Calculated properties

When ordered In0.75Ga0.25N [P-43m] is calculated with DFT (r2SCAN), the highest phonon frequency at q = 0 for the cell used in the calculation is 611.5 1/cm and the energy of mixing ΔE_mix (reference states: GaN and InN, both in space group F-43m) is 32.89 meV/atom.
When Ba3Sb2S4Te2 [R-3m] is calculated with BEEF-vdW, the directionally averaged hole effective mass (harmonic mean) is 1.773 m_e.